compound; symmetry; case; method; remark; result
corundum-type Ga₂O₃; -; Siᵢ, charge +4; HSE06; -; "on-site force constant of Si along the softest direction 28.5 eV/Å²; middle eigenvalue of the on-site force-constant matrix of Si 28.5 eV/Å²; largest eigenvalue of the on-site force-constant matrix of Si 41.2 eV/Å²"
dissociation of adsorbed N₂O into adsorbed N₂ and O on Cl-precovered Mo(110) (8.9 Cl atoms per nm²); -; 1.12 nm² cell; RPBE//rev-vdW-DF2; "the layer rearranges into a higher form than its reference, and a lower one may exist; the barrier may be far too high, as the path may not begin at the reactant's lowest pose"; reverse activation barrier from the separately adsorbed products 3.90 eV
wurtzite GaN; P63mc; Cd on Ga's site next to interstitial Li, charge +1, spin 1/2, about Cs symmetry, nucleus: N with 4 Ga at 1.94 to 1.95 Å, 2.98 Å from the atom with the most spin, mean of 2 alike; HSE06; -; "¹⁴N isotropic hyperfine coupling constant 2.75 MHz; axial part b of the ¹⁴N hyperfine interaction (A∥ = a_iso + 2b) 3.55 MHz; C_Q(¹⁴N) 0.42 MHz; η_Q 0.11; local spin population from Voronoi analysis 0.064 electrons; s-projected spin magnetization within the atom's PAW sphere 0.002 electrons"
amorphous gallium zinc oxide with an atomic Ga:Zn ratio of 1:2; -; "Zn atom (bonded to 4 O; 3.71 Å from the defect) at an O vacancy holding one H (charge -1; as H on metal; the missing O was bonded to 1 Ga and 3 Zn; nearest metals Zn at 1.7 Å, Ga at 1.9 Å, Zn at 1.9 Å, Zn at 2.0 Å and Zn at 3.5 Å)"; r2SCAN; "such values missed their lab check; a learned potential made the glass; it may ionize in a larger cell; metals trap two of the electrons, and in HSE06 such forms are almost never as stable as charge +1"; "⁶⁷Zn quadrupole coupling constant (C_Q) 19.0 MHz; asymmetry parameter η of the electric field gradient tensor 0.60"